First-principles data

Formula; Space group; Case; Functional; Electron affinity χ [eV]
AuGaTe3; P-1; (1 1 0) surface, 13.3 Å film; mTASK; 5.03
GaAl4N5; I4/m; (110) surface, 13.7 Å film; PBEsol; 2.73